When Pb3SbZr5 (space group No. 193) is calculated with r2SCAN, the average interband dielectric loss factor ε″ over the 800–2500 nm band is 32.